{"formula": "MoWO5", "sg": "I4mm", "xc": "DFT-PBEsol", "remark": "without LO-TO splitting", "highest zone-center phonon [cm-1]": 927}
{"formula": "monoclinic titanium(IV) oxide", "sg": "C2/m", "observed": "TiO2 (anatase, I41/amd): refractive index 2.6 (at 589 nm, single value); TiO2 (rutile, P42/mnm): electronic permittivity 7 (single crystal, direction not clearly stated)", "xc": "DFT-PBEsol", "mean electronic relative permittivity": 6.172, "long-wavelength refractive index (mean over directions)": 2.484}
{"formula": "TaNb4CN4", "sg": "P3m1", "xc": "DFT-PBEsol", "remark": "without LO-TO splitting", "highest zone-center phonon [cm-1]": 685}
{"formula": "orthorhombic TiZr2C3", "sg": "Immm", "xc": "PBEsol+DMFT", "largest lasting moment of a d shell in the paramagnet [μB]": 0.000, "largest instantaneous moment of a d shell [μB]": 1.475, "mass enhancement of the quasiparticles": 1.015}
{"formula": "rhombohedral HfSnO3", "sg": "R3m", "case": "under biaxial strain of -1.5% in the (0001) plane", "xc": "DFT-PBEsol", "energy relative to the unstrained cell [meV/atom]": 5.995, "mean in-plane stress, positive in tension [GPa]": -4.420}
{"formula": "rhombohedral TiZrZn2O6", "sg": "R3", "xc": "DFT-PBEsol", "formation energy [eV/atom]": -2.51}
{"formula": "monoclinic SnSc2Se2S2", "sg": "Cm", "xc": "PET-OMat-S (machine-learned potential)", "bulk modulus [GPa]": 47}
{"formula": "trigonal Zn2CaS2Te", "sg": "P3m1", "xc": "DFT-HSE06", "calculated smallest direct gap [eV]": 1.376}
{"formula": "tetragonal CaCu2Cl4", "sg": "P-42m", "xc": "DFT-PBEsol", "lowest optical phonon at the zone centre (negative if imaginary) [cm⁻¹]": 36.92, "mean electronic relative permittivity": 3.688, "long-wavelength refractive index (mean over directions)": 1.920, "birefringence (extraordinary less ordinary index)": -0.050}
{"formula": "hexagonal AuSrAs", "sg": "P6_3/mmc", "xc": "DFT-PBEsol", "lowest optical phonon at the zone centre (negative if imaginary) [cm⁻¹]": 53.07}
{"formula": "Pd5Ge", "sg": "R32", "xc": "DFT-HSE06", "formation energy [eV/atom]": -0.35}
{"formula": "trigonal Zn4Cd2S3Se3", "sg": "P3m1", "xc": "DFT (LDA)", "formation energy [eV/atom]": -0.67}